Computed values

formula & space group & system & theory & remark & result \\
\hline
α-quartz GeO2 & - & H–F complex (H(i)–F(O)), in its lowest form at each charge & HSE06 & not checked against measurements & change in defect formation energy at -1.5% volumetric strain under hydrostatic deformation, charge state 0 50 meV; change in defect formation energy at +1.5% volumetric strain under hydrostatic deformation, charge state 0 -50 meV; formation enthalpy change of the defect in charge state 0 with -2% equibiaxial strain in the (001) plane 57 meV; formation enthalpy change of the defect in charge state 0 with +2% equibiaxial strain in the (001) plane -71 meV; formation enthalpy change of the defect in charge state 0 with uniaxial loading along [100] to -1% strain, preferred orientation 0 meV; formation enthalpy change of the defect in charge state 0 with uniaxial loading along [100] to +1% strain, preferred orientation -34 meV \\
α-Ti & P63/mmc & Mg on Ti's site & PBEsol & this method missed its lab check & change in defect formation energy at -1.5% volumetric strain under hydrostatic deformation 30 meV; change in defect formation energy at +1.5% volumetric strain under hydrostatic deformation -32 meV; formation energy shift under -2% in-plane biaxial strain on (001) 30 meV; formation energy shift under +2% in-plane biaxial strain on (001) -27 meV; strain-induced shift in formation energy, uniaxial stress along [100], ε = -1% 6 meV; strain-induced shift in formation energy, uniaxial stress along [100], ε = +1% -1 meV \\
theta-Al2O3 & C2/m & Si on Al's site next to a vacancy of O, in its lowest form at each charge & HSE06 & the supercell may bias an open shell's anisotropy; not checked against measurements & change in defect formation energy at -1.5% volumetric strain under hydrostatic deformation, charge state 0 -55 meV; change in defect formation energy at +1.5% volumetric strain under hydrostatic deformation, charge state 0 47 meV; formation enthalpy change of the defect in charge state 0 with -2% equibiaxial strain in the (001) plane -166 meV; formation enthalpy change of the defect in charge state 0 with +2% equibiaxial strain in the (001) plane 94 meV; change in defect formation energy at -1% strain under uniaxial stress along [100], charge state 0 36 meV; change in defect formation energy at +1% strain under uniaxial stress along [100], charge state 0 -39 meV \\
monoclinic HfO2 & P21/c, no. 14 & N–F complex (N(O)–F(O)), in its lowest form at each charge & HSE06 & not checked against measurements & change in defect formation energy at -1.5% volumetric strain under hydrostatic deformation, charge state 0 41 meV; change in defect formation energy at +1.5% volumetric strain under hydrostatic deformation, charge state 0 -34 meV; formation enthalpy change of the defect in charge state 0 with -2% equibiaxial strain in the (001) plane 75 meV; formation enthalpy change of the defect in charge state 0 with +2% equibiaxial strain in the (001) plane -72 meV; change in defect formation energy at -1% strain under uniaxial stress along [100], charge state 0 24 meV; change in defect formation energy at +1% strain under uniaxial stress along [100], charge state 0 -24 meV \\
theta-Al2Cu & - & Ni-for-Al substitution (Ni(Al)) & PBEsol & not checked against measurements & change in defect formation energy at -1.5% volumetric strain under hydrostatic deformation -76 meV; change in defect formation energy at +1.5% volumetric strain under hydrostatic deformation 74 meV; formation energy shift under +2% in-plane biaxial strain on (001) -12 meV; strain-induced shift in formation energy, uniaxial stress along [100], ε = -1% -10 meV; strain-induced shift in formation energy, uniaxial stress along [100], ε = +1% 1 meV \\
B1 MgO & - & Hf-for-Mg substitution (Hf(Mg)), in its lowest form at each charge & HSE06 & the supercell may bias an open shell's anisotropy; not checked against measurements & variation in defect formation energy with Fermi level at the top of the valence band, charge state +1, isotropic volume change of -1.5% 137 meV; variation in defect formation energy with Fermi level at the top of the valence band, charge state +1, isotropic volume change of +1.5% -130 meV; formation energy shift for q = +1 at EF = EV under -2% in-plane biaxial strain on (001), energetically preferred orientation 296 meV; formation energy shift for q = +1 at EF = EV under +2% in-plane biaxial strain on (001), energetically preferred orientation -248 meV; formation enthalpy change of the defect in charge state +1 with uniaxial loading along [110] to -1% strain, preferred orientation, Fermi energy at the valence-band edge 84 meV; formation enthalpy change of the defect in charge state +1 with uniaxial loading along [110] to +1% strain, preferred orientation, Fermi energy at the valence-band edge -32 meV \\
alpha-GaN & - & W-for-Ga substitution (W(Ga)), in its lowest form at each charge & HSE06 & not checked against measurements & variation in defect formation energy with Fermi level at the top of the valence band, charge state +3, isotropic volume change of -1.5% 157 meV; variation in defect formation energy with Fermi level at the top of the valence band, charge state +3, isotropic volume change of +1.5% -152 meV; E_form(ε_biax = -2%) − E_form(ε_biax = 0), (001) plane, q = +3, EF = EV 556 meV; E_form(ε_biax = +2%) − E_form(ε_biax = 0), (001) plane, q = +3, EF = EV -142 meV; formation enthalpy change of the defect in charge state +3 with uniaxial loading along [100] to -1% strain, preferred orientation, Fermi energy at the valence-band edge 204 meV; formation enthalpy change of the defect in charge state +3 with uniaxial loading along [100] to +1% strain, preferred orientation, Fermi energy at the valence-band edge 14 meV \\
cuprite Cu2O & - & Cu vacancy defect (Vac(Cu)), in its lowest form at each charge & HSE06 & not checked against measurements & variation in defect formation energy with Fermi level at the top of the valence band, charge state -1, isotropic volume change of -1.5% -78 meV; variation in defect formation energy with Fermi level at the top of the valence band, charge state -1, isotropic volume change of +1.5% 45 meV; formation energy shift for q = -1 at EF = EV under -2% in-plane biaxial strain on (001), energetically preferred orientation -90 meV; formation energy shift for q = -1 at EF = EV under +2% in-plane biaxial strain on (001), energetically preferred orientation -83 meV; formation enthalpy change of the defect in charge state -1 with uniaxial loading along [110] to -1% strain, preferred orientation, Fermi energy at the valence-band edge -31 meV; formation enthalpy change of the defect in charge state -1 with uniaxial loading along [110] to +1% strain, preferred orientation, Fermi energy at the valence-band edge -19 meV \\
zincblende Si0.5Ge0.5 & - & O–B complex (O(i)–B(Si)), an ordered alloy, in its lowest form at each charge & HSE06 & not checked against measurements & variation in defect formation energy with Fermi level at the top of the valence band, charge state -1, isotropic volume change of -1.5% -39 meV; variation in defect formation energy with Fermi level at the top of the valence band, charge state -1, isotropic volume change of +1.5% 34 meV; formation energy shift for q = -1 at EF = EV under -2% in-plane biaxial strain on (001), energetically preferred orientation -180 meV; formation energy shift for q = -1 at EF = EV under +2% in-plane biaxial strain on (001), energetically preferred orientation -133 meV; formation enthalpy change of the defect in charge state -1 with uniaxial loading along [110] to -1% strain, preferred orientation, Fermi energy at the valence-band edge -138 meV; formation enthalpy change of the defect in charge state -1 with uniaxial loading along [110] to +1% strain, preferred orientation, Fermi energy at the valence-band edge -82 meV \\
wurtzite AlN & P63mc, no. 186 & N–Ge complex (N(i)–Ge(Al)), in its lowest form at each charge & HSE06 & not checked against measurements & variation in defect formation energy with Fermi level at the top of the valence band, charge state +1, isotropic volume change of -1.5% 238 meV; variation in defect formation energy with Fermi level at the top of the valence band, charge state +1, isotropic volume change of +1.5% -230 meV; E_form(ε_biax = -2%) − E_form(ε_biax = 0), (001) plane, q = +1, EF = EV 464 meV; E_form(ε_biax = +2%) − E_form(ε_biax = 0), (001) plane, q = +1, EF = EV -439 meV; formation enthalpy change of the defect in charge state +1 with uniaxial loading along [100] to -1% strain, preferred orientation, Fermi energy at the valence-band edge 10 meV; formation enthalpy change of the defect in charge state +1 with uniaxial loading along [100] to +1% strain, preferred orientation, Fermi energy at the valence-band edge -114 meV \\
A-type La2O3 & - & O–H complex (O(i)–H(i)), in its lowest form at each charge & HSE06 & not checked against measurements & variation in defect formation energy with Fermi level at the top of the valence band, charge state +1, isotropic volume change of -1.5% 230 meV; variation in defect formation energy with Fermi level at the top of the valence band, charge state +1, isotropic volume change of +1.5% -224 meV; E_form(ε_biax = -2%) − E_form(ε_biax = 0), (001) plane, q = +1, EF = EV 366 meV; E_form(ε_biax = +2%) − E_form(ε_biax = 0), (001) plane, q = +1, EF = EV -288 meV; formation enthalpy change of the defect in charge state +1 with uniaxial loading along [100] to -1% strain, preferred orientation, Fermi energy at the valence-band edge 31 meV; formation enthalpy change of the defect in charge state +1 with uniaxial loading along [100] to +1% strain, preferred orientation, Fermi energy at the valence-band edge -33 meV \\
Si2N2O & Cmc21, no. 36 & Fe-for-Si substitution (Fe(Si)), in its lowest form at each charge & HSE06 & the supercell may bias an open shell's anisotropy; not checked against measurements & variation in defect formation energy with Fermi level at the top of the valence band, charge state -1, isotropic volume change of -1.5% 149 meV; variation in defect formation energy with Fermi level at the top of the valence band, charge state -1, isotropic volume change of +1.5% -157 meV; E_form(ε_biax = -2%) − E_form(ε_biax = 0), (001) plane, q = -1, EF = EV 330 meV; E_form(ε_biax = +2%) − E_form(ε_biax = 0), (001) plane, q = -1, EF = EV -403 meV; formation energy change ΔE_form at the VBM for defect charge -1 (uniaxial stress ∥ [100], -1% strain) 89 meV; formation energy change ΔE_form at the VBM for defect charge -1 (uniaxial stress ∥ [100], +1% strain) -100 meV \\
beta-AlNi & - & Cr-for-Ni substitution (Cr(Ni)) & PBEsol & not checked against measurements & change in defect formation energy at -1.5% volumetric strain under hydrostatic deformation 61 meV; change in defect formation energy at +1.5% volumetric strain under hydrostatic deformation -62 meV; formation energy shift under +2% in-plane biaxial strain on (001) -88 meV; strain-induced shift in formation energy, uniaxial stress along [100], ε = -1% 6 meV; strain-induced shift in formation energy, uniaxial stress along [100], ε = +1% -11 meV \\
CuAu-type In0.5Ga0.5As & - & W-for-Ga substitution (W(Ga)), an ordered alloy, in its lowest form at each charge & HSE06 & not checked against measurements & variation in defect formation energy with Fermi level at the top of the valence band, charge state +1, isotropic volume change of -1.5% 27 meV; variation in defect formation energy with Fermi level at the top of the valence band, charge state +1, isotropic volume change of +1.5% -25 meV; E_form(ε_biax = -2%) − E_form(ε_biax = 0), (001) plane, q = +1, EF = EV 120 meV; E_form(ε_biax = +2%) − E_form(ε_biax = 0), (001) plane, q = +1, EF = EV -77 meV; change in defect formation energy at -1% strain under uniaxial stress along [100] of the tetragonal cell for charge state +1, Fermi level at the VBM 67 meV; change in defect formation energy at +1% strain under uniaxial stress along [100] of the tetragonal cell for charge state +1, Fermi level at the VBM 6 meV \\
ordered Hf0.5Zr0.5O2 & Pc, no. 7 & H–F complex (H(i)–F(O)), an ordered alloy, in its lowest form at each charge & HSE06 & not checked against measurements & change in defect formation energy at -1.5% volumetric strain under hydrostatic deformation, charge state 0 54 meV; change in defect formation energy at +1.5% volumetric strain under hydrostatic deformation, charge state 0 -54 meV; formation enthalpy change of the defect in charge state 0 with +2% equibiaxial strain in the (001) plane -40 meV; change in defect formation energy at -1% strain under uniaxial stress along [100], charge state 0 -11 meV; change in defect formation energy at +1% strain under uniaxial stress along [100], charge state 0 9 meV \\
4H-SiC & - & H–Cl complex (H(i)–Cl(C)), in its lowest form at each charge & HSE06 & not checked against measurements & variation in defect formation energy with Fermi level at the top of the valence band, charge state +1, isotropic volume change of -1.5% 313 meV; variation in defect formation energy with Fermi level at the top of the valence band, charge state +1, isotropic volume change of +1.5% -308 meV; E_form(ε_biax = -2%) − E_form(ε_biax = 0), (001) plane, q = +1, EF = EV 807 meV; E_form(ε_biax = +2%) − E_form(ε_biax = 0), (001) plane, q = +1, EF = EV -680 meV; formation enthalpy change of the defect in charge state +1 with uniaxial loading along [100] to -1% strain, preferred orientation, Fermi energy at the valence-band edge 205 meV; formation enthalpy change of the defect in charge state +1 with uniaxial loading along [100] to +1% strain, preferred orientation, Fermi energy at the valence-band edge -122 meV \\
diamond cubic Si & - & F–F complex (F(i)–F(i)), in its lowest form at each charge & HSE06 & - & change in defect formation energy at -1.5% volumetric strain under hydrostatic deformation, charge state 0 135 meV; change in defect formation energy at +1.5% volumetric strain under hydrostatic deformation, charge state 0 -132 meV; change in defect formation energy at -2% biaxial strain in the (001) plane, most favorable orientation, charge state 0 95 meV; change in defect formation energy at +2% biaxial strain in the (001) plane, most favorable orientation, charge state 0 -475 meV; formation enthalpy change of the defect in charge state 0 with uniaxial loading along [110] to -1% strain, preferred orientation -5 meV; formation enthalpy change of the defect in charge state 0 with uniaxial loading along [110] to +1% strain, preferred orientation -226 meV \\
body-centered cubic Mo & - & substitutional Pt impurity (Pt(Mo)) & PBEsol & this method missed its lab check & change in defect formation energy at -1.5% volumetric strain under hydrostatic deformation -9 meV; change in defect formation energy at +1.5% volumetric strain under hydrostatic deformation 8 meV; formation energy shift under -2% in-plane biaxial strain on (110) -11 meV; formation energy shift under +2% in-plane biaxial strain on (110) 6 meV; strain-induced shift in formation energy, uniaxial stress along [100], ε = -1% -9 meV; strain-induced shift in formation energy, uniaxial stress along [100], ε = +1% -4 meV \\
α-Ge & - & P–B complex (P(Ge)–B(Ge)), in its lowest form at each charge & HSE06 & - & change in defect formation energy at -1.5% volumetric strain under hydrostatic deformation, charge state 0 -198 meV; change in defect formation energy at +1.5% volumetric strain under hydrostatic deformation, charge state 0 189 meV; change in defect formation energy at -2% biaxial strain in the (001) plane, most favorable orientation, charge state 0 -351 meV; change in defect formation energy at +2% biaxial strain in the (001) plane, most favorable orientation, charge state 0 322 meV; formation enthalpy change of the defect in charge state 0 with uniaxial loading along [110] to -1% strain, preferred orientation -86 meV; formation enthalpy change of the defect in charge state 0 with uniaxial loading along [110] to +1% strain, preferred orientation 78 meV \\
zincblende GaAs & F-43m, no. 216 & vacancy–N complex (Vac(As)–N(As)), in its lowest form at each charge & HSE06 & - & variation in defect formation energy with Fermi level at the top of the valence band, charge state +1, isotropic volume change of -1.5% -255 meV; variation in defect formation energy with Fermi level at the top of the valence band, charge state +1, isotropic volume change of +1.5% 232 meV; formation energy shift for q = +1 at EF = EV under -2% in-plane biaxial strain on (001), energetically preferred orientation -512 meV; formation energy shift for q = +1 at EF = EV under +2% in-plane biaxial strain on (001), energetically preferred orientation 315 meV; formation enthalpy change of the defect in charge state +1 with uniaxial loading along [110] to -1% strain, preferred orientation, Fermi energy at the valence-band edge -136 meV; formation enthalpy change of the defect in charge state +1 with uniaxial loading along [110] to +1% strain, preferred orientation, Fermi energy at the valence-band edge 56 meV \\
beta-Ga2O3 & C2/m & Fe on Ga's site, in its lowest form at each charge & HSE06 & the spin is unsure; the supercell may bias an open shell's anisotropy; not checked against measurements & variation in defect formation energy with Fermi level at the top of the valence band, charge state +1, isotropic volume change of -1.5% -18 meV; variation in defect formation energy with Fermi level at the top of the valence band, charge state +1, isotropic volume change of +1.5% 16 meV; E_form(ε_biax = -2%) − E_form(ε_biax = 0), (001) plane, q = +1, EF = EV -62 meV; E_form(ε_biax = +2%) − E_form(ε_biax = 0), (001) plane, q = +1, EF = EV 140 meV; formation energy change ΔE_form at the VBM for defect charge +1 (uniaxial stress ∥ [100], -1% strain) -35 meV; formation energy change ΔE_form at the VBM for defect charge +1 (uniaxial stress ∥ [100], +1% strain) 26 meV \\
β-Si3N4 & P63/m, no. 176 & H–Ge complex (H(i)–Ge(Si)), in its lowest form at each charge & HSE06 & not checked against measurements & variation in defect formation energy with Fermi level at the top of the valence band, charge state +1, isotropic volume change of -1.5% 146 meV; variation in defect formation energy with Fermi level at the top of the valence band, charge state +1, isotropic volume change of +1.5% -143 meV; E_form(ε_biax = -2%) − E_form(ε_biax = 0), (001) plane, q = +1, EF = EV 326 meV; E_form(ε_biax = +2%) − E_form(ε_biax = 0), (001) plane, q = +1, EF = EV -340 meV; formation enthalpy change of the defect in charge state +1 with uniaxial loading along [100] to -1% strain, preferred orientation, Fermi energy at the valence-band edge 38 meV; formation enthalpy change of the defect in charge state +1 with uniaxial loading along [100] to +1% strain, preferred orientation, Fermi energy at the valence-band edge -57 meV \\
low quartz (SiO2) & - & O vacancy defect (Vac(O)), in its lowest form at each charge & HSE06 & not checked against measurements & variation in defect formation energy with Fermi level at the top of the valence band, charge state +2, isotropic volume change of -1.5% -10 meV; variation in defect formation energy with Fermi level at the top of the valence band, charge state +2, isotropic volume change of +1.5% 13 meV; E_form(ε_biax = -2%) − E_form(ε_biax = 0), (001) plane, q = +2, EF = EV -55 meV; E_form(ε_biax = +2%) − E_form(ε_biax = 0), (001) plane, q = +2, EF = EV 53 meV; formation enthalpy change of the defect in charge state +2 with uniaxial loading along [100] to -1% strain, preferred orientation, Fermi energy at the valence-band edge -30 meV; formation enthalpy change of the defect in charge state +2 with uniaxial loading along [100] to +1% strain, preferred orientation, Fermi energy at the valence-band edge 13 meV \\
CsCl-type AlRu & - & Hf-for-Al substitution (Hf(Al)) & PBEsol & not checked against measurements & change in defect formation energy at -1.5% volumetric strain under hydrostatic deformation 154 meV; change in defect formation energy at +1.5% volumetric strain under hydrostatic deformation -146 meV; formation energy shift under -2% in-plane biaxial strain on (001) 236 meV; formation energy shift under +2% in-plane biaxial strain on (001) -181 meV; strain-induced shift in formation energy, uniaxial stress along [100], ε = -1% 38 meV; strain-induced shift in formation energy, uniaxial stress along [100], ε = +1% -33 meV \\